First-principles data

As measured, PtSnS (orthorhombic) has a density of 10.06 g/cm³ (X-ray density).
Task: estimate the r²SCAN result for PtSnS [Pca21].
Answer: mass density 9.82 g/cm^3, energy relative to the most stable decomposition products -106 meV/atom and cohesive energy 4.63 eV atom⁻¹

Q: What does r2SCAN+U give for K₂V₃SbO₁₀ [Pna2₁]?
A: The mass density is 3.50 g/cm^3 and the energy relative to the most stable decomposition products is 19 meV/atom.

Q: What does r²SCAN give for Rb₃AuC₄ [I4/mmm]?
A: The mass density is 3.44 g/cm^3, the energy relative to the most stable decomposition products is 304 meV/atom and the cohesive energy is 4.33 eV atom⁻¹.

Q: What does r²SCAN give for Rb₂PuO₄ [I4/mmm]?
A: The mass density is 6.13 g/cm^3, the energy relative to the most stable decomposition products is -58 meV/atom and the cohesive energy is 4.76 eV atom⁻¹.

Q: What does r2SCAN+rVV10 give for Fe2O2F [C2/c]?
A: The mass density is 5.13 g/cm^3, the energy relative to the most stable decomposition products is 28 meV/atom and the cohesive energy is 5.15 eV atom⁻¹.

Q: What does GGA-PBE give for Cs2NaTiCl6 [Fm-3m]?
A: The mass density is 3.09 g/cm^3, the energy relative to the most stable decomposition products is 4 meV/atom and the cohesive energy is 3.53 eV atom⁻¹.

Measurements on CuSbS2 (Pnma) find a density of 4.98 g/cm³ (orthorhombic).
Task: estimate the r2SCAN+rVV10 result for chalcostibite copper antimony disulfide.
Answer: mass density 5.04 g/cm^3 and cohesive energy 3.60 eV atom⁻¹

Q: What does r²SCAN give for lanthanum oxyselenide [P-3m1]?
A: The mass density is 6.20 g/cm^3, the energy relative to the most stable decomposition products is -117 meV/atom and the cohesive energy is 6.61 eV atom⁻¹.

Q: What does GGA-PBE give for Ta₂CrCo₃Sb₃ [Imm2]?
A: The mass density is 10.07 g/cm^3, the energy relative to the most stable decomposition products is 11 meV/atom, the cohesive energy is 5.02 eV atom⁻¹ and the density of states at the Fermi level is 0.49 per eV per atom.

Q: What does r²SCAN give for Li7RuO6 [R3]?
A: The mass density is 3.29 g/cm^3, the energy relative to the most stable decomposition products is 24 meV/atom and the cohesive energy is 4.31 eV atom⁻¹.

Q: What does r2SCAN+rVV10 give for Nb₂W₃S₂ [I4/mmm]?
A: The mass density is 11.50 g/cm^3, the energy relative to the most stable decomposition products is 178 meV/atom, the cohesive energy is 6.91 eV atom⁻¹ and the density of states at the Fermi level is 0.51 per eV per atom.

Task: estimate the r2SCAN+rVV10 result for RbY₂Te₅ [Fmm2].
Answer: mass density 5.42 g/cm^3, energy relative to the most stable decomposition products 204 meV/atom, cohesive energy 3.92 eV atom⁻¹ and density of states at the Fermi level 0.37 per eV per atom

Q: What does r²SCAN give for Li₂Sr₂Ni₂N₃ [I4/mmm]?
A: The mass density is 3.97 g/cm^3, the energy relative to the most stable decomposition products is 15 meV/atom, the cohesive energy is 3.95 eV atom⁻¹ and the density of states at the Fermi level is 0.26 per eV per atom.

When Nd2Zr2O7 (Fd-3m) is measured, the density is 6.34 g/cm³.
Task: estimate the r²SCAN result for pyrochlore neodymium zirconate.
Answer: mass density 6.30 g/cm^3 and energy relative to the most stable decomposition products -27 meV/atom

Q: What does r2SCAN+D4 give for PHCl₂ [P-1]?
A: The mass density is 1.88 g/cm^3 and the energy relative to the most stable decomposition products is 67 meV/atom.

Task: estimate the r2SCAN+U+rVV10 result for MnInBr3 [Pnma].
Answer: mass density 4.81 g/cm^3 and energy relative to the most stable decomposition products -2 meV/atom

Q: What does r2SCAN+U+rVV10 give for TlTiCl₃ [C2/m]?
A: The mass density is 4.67 g/cm^3 and the energy relative to the most stable decomposition products is -12 meV/atom.

Task: estimate the r2SCAN+rVV10 result for Ba₂HgAs₂ [Cmce].
Answer: mass density 5.66 g/cm^3, energy relative to the most stable decomposition products 67 meV/atom and cohesive energy 3.29 eV atom⁻¹

Task: estimate the GGA-PBEsol result for CoIrGa [P4/mmm].
Answer: mass density 14.11 g/cm^3 and density of states at the Fermi level 0.66 per eV per atom

Measurements on Nb2AlC (P63/mmc) find a density of 6.34 g/cm³ (polycrystal).
Task: estimate the GGA-PBE result for Nb2AlC MAX phase [P63/mmc].
Answer: mass density 6.36 g/cm^3, energy relative to the most stable decomposition products -21 meV/atom, cohesive energy 6.86 eV atom⁻¹ and density of states at the Fermi level 0.43 per eV per atom

Task: estimate the GGA-PBE result for BaTe2O7 [Imma].
Answer: mass density 5.52 g/cm^3, energy relative to the most stable decomposition products 65 meV/atom and cohesive energy 4.16 eV atom⁻¹

Task: estimate the GGA-PBE result for K2SbF5 [Cmcm].
Answer: mass density 3.19 g/cm^3, energy relative to the most stable decomposition products 8 meV/atom and cohesive energy 3.90 eV atom⁻¹

Task: estimate the r2SCAN+rVV10 result for Cs₂Pt(CN)₆ [Fm-3m].
Answer: mass density 3.13 g/cm^3, energy relative to the most stable decomposition products 316 meV/atom and cohesive energy 5.42 eV atom⁻¹

Q: What does r²SCAN give for Y5Pt2Bi [I4/mcm]?
A: The mass density is 8.26 g/cm^3, the energy relative to the most stable decomposition products is 5 meV/atom, the cohesive energy is 5.31 eV atom⁻¹ and the density of states at the Fermi level is 0.80 per eV per atom.